Simulation summary

Crystal & Case & Functional & Remark & Desorption energy (E_des) of the gas-phase product [eV] \\
\hline
amorphous SiO2 surface with 4.1 OH nm⁻² & etch step (*O)3SiF + HF(g) + H2O(g) → (*O)2SiF2 + *OH + H2O(g) (HF breaking the Si-O back bond, with H2O as the proton's relay), four-coordinate silicon site, initial bond distances 1.59 Å to fluorine and 1.60, 1.62 and 1.63 Å to oxygen, 1.45 nm² cell & RPBE//r2SCAN+rVV10 & not checked against measurements; a better way to the gas may need less; one patch of a glass that a learned potential made; one site of one small amorphous model; the reference surface relaxed to a lower form; the surface is metastable, as it has a lower form & 0.23 \\